Simulation summary

ordered Ge0.5Si2Sn0.5C2 [#8]
functional: r²SCAN
mean density of states in a window of roughly ±0.4 eV centred on E_F: 0.095 states/eV per atom

(11-20) CaO surface [#194], 9.9 Å film
functional: HSE
calculated E_g: 3.7 eV
experimental value: bulk CaO (Fm-3m): band gap 6.9 eV (direct, optical)

Zn6S5Se [P31m], neutral Zn vacancy (site 1 of 3), 36-atom cell, from the pure elements
functional: HSE
remark: doubtful: it includes the strain energy of another functional's geometry
defect formation enthalpy ΔH_f: 5.4 eV

Co3NiAl3 [R3m], Ru substituting for Co (site 1 of 3), 8.33% Ru
functional: GGA-PBEsol
unit-cell parameter a: 2.651 Å
unit-cell parameter c: 41.97 Å
mean dopant–neighbour distance over the 12 closest atoms: 2.574 Å
change in cell volume per atom: 1.414 %

MgCu4In [#216], substitutional silver on the copper site, 1 in 16
functional: r²SCAN
unit-cell parameter a: 7.039 Å
mean dopant–neighbour distance over the 6 closest atoms: 2.579 Å
change in cell volume per atom: 2.252 %

ordered Ba0.5Sr0.5LaCuS3 [#38]
functional: GW (G0W0@r2SCAN)
median energy of optical excitations: 6.527 eV

BiSb3S2Se2Te2 [#8]
functional: r2SCAN+D3(BJ)
average distance from Sb to its 6 nearest neighbors: 2.900 Å
average distance from Bi to its 6 nearest neighbors: 2.930 Å

(101) Rb2TeCl2Br4 surface [#87], 6.1 Å film
functional: r2SCAN+D4
remark: doubtful
surface energy: 0.1 J/m^2